When Nb3W2Mo (Imma) is calculated with r2SCAN, the ρλ along the worst axis is 8.64 ×10⁻¹⁶ Ω m².